Simulation summary

| compound | space group | case | theory | result |
|---|---|---|---|---|
| cubic TaWMo2 | Fm-3m | - | EAM (force field) | shear modulus (Hill average) 112.1 GPa; Young's modulus (Hill average) 293.0 GPa; elastic constant C11 396.6 GPa; elastic constant C12 182.3 GPa; elastic constant C44 115.5 GPa; Poisson's ratio (Hill average) 0.307 |
| orthorhombic NbMoN2 | Pmm2 | same cell size and shape as WMoN2 | PBE | density of states within about 0.2 eV of the Fermi level 0.380 states/eV per atom; mean Fermi velocity 4.829 10⁵ m/s |